Computed values

crystal & space group & functional & E_f [eV per atom] \\
\hline
InGeSb & C2/m & r²SCAN+rVV10 & 0.00 \\
MoGe3P5 & P63/mmc & r2SCAN meta-GGA & -0.16 \\
Li(CF4)3(PF6) & P-1 & r²SCAN+rVV10 & -2.34 \\
InAg3GeO5 & C2/m & r2SCAN meta-GGA & -1.06 \\
TiCuS2 & P21/m & r²SCAN+rVV10 & -1.11 \\
SnAs4 & I41/a & r2SCAN meta-GGA & 0.23 \\
SnCa2S4 & P21/m & r²SCAN+rVV10 & -1.41 \\
CuSc2O3(TeO3) & Pc & r²SCAN+rVV10 & -2.40 \\